DFT results

Crystal; Space group; System; Theory; Remark; Result
amorphous SiO₂ surface at a coverage of 4.1 Si-CH₃ groups per nm²; -; "O atom (in O4Ru; bonded to Ru; one of 2 alike) of reacted RuO4 (turned into CH3O4Ru (with CH3 from the slab, on Si)), surface concentration Γ = 0.69 nm⁻²"; r²SCAN on r²SCAN+rVV10 geometries; "one small patch, and a learned potential made the glass; other products may be lower"; "ground-state q_Bader(O) -0.62 e; range (max − min) of O 1s shifts over like atoms in the initial-state approximation 0.05 eV"
unfunctionalized (101̄0) face of ZnO in the wurtzite structure; -; "surface O atom (bonded to Mo of the adsorbate; 2.7 Å above the adsorbate-free surface's top heavy atom) beside the adsorbed product of the step MoO2Cl* → MoO2* + Cl* (earlier: MoO2Cl2 dissociates at its bond to Cl), surface concentration Γ = 0.75 nm⁻²"; r²SCAN on r²SCAN+rVV10 geometries; the product may have lower forms; "ground-state q_Bader(O) -0.80 e; Q_Bader of O (final state, incl. core-hole charge) -0.51 e"
clean monoclinic HfO₂(1̄11) surface; -; "surface O atom (bonded to 2 Hf, and to Hf of the adsorbate; level with the adsorbate-free surface's top heavy atom) beside the adsorbed product of the step Hf(NEtMe)4 → Hf(NEtMe)3* + NEtMe*, surface concentration Γ = 0.76 nm⁻²"; r²SCAN on r²SCAN+rVV10 geometries; the product may have lower forms; "ground-state q_Bader(O) -1.26 e; Q_Bader of O (final state, incl. core-hole charge) -0.77 e"
ordered Hf₀.₅Zr₀.₅O₂; Pc; oxygen–zirconium divacancy (V_O–V_Zr), polar o-phase, (001) planes stacked Hf/Zr/Hf/Zr, q = -2, O site with 2 × d(Zr–O) of 2.04–2.16 Å and 1 × d(Hf–O) of 2.13 Å; r²SCAN; -; "atoms-in-molecules (AIM) charge of one oxygen atom 2.3 Å from the defect's center -1.25 e; atoms-in-molecules (AIM) charge of one oxygen atom 2.6 Å from the defect's center -1.27 e; Bader charge on a single O atom at 2.8 Å from the defect centre, the lower of 2 distinct values there -1.32 e; mean net Bader charge of 2 oxygen atoms located 2.8 Å from the center of the defect (algebraically higher of 2 site types there) -1.25 e; atoms-in-molecules (AIM) charge of one oxygen atom 3.0 Å from the defect's center -1.33 e; atoms-in-molecules (AIM) charge of one hafnium atom 3.0 Å from the defect's center 2.61 e"